DFT results

[r²SCAN] Ti₂Fe₃Sb₂ in R3m, (112̄0) slab, 6.3 Å film (remark: doubtful: the gap is so narrow that the bands may be crossed or inverted): calculated direct band gap = 0.117 eV
[vdW-DF-cx] Hf₂ZnC in P6₃/mmc, B_C, 1 in 8 (remark: doubtful: it includes the strain energy of another functional's geometry): substitution energy = 1.33 eV